- hydrogen atom bound to the bare copper(110) surface, 0.93 adsorbates per nm²: r2SCAN+rVV10 shortest bond length between an H atom of the adsorbate and an Cu atom of the surface 1.63 Å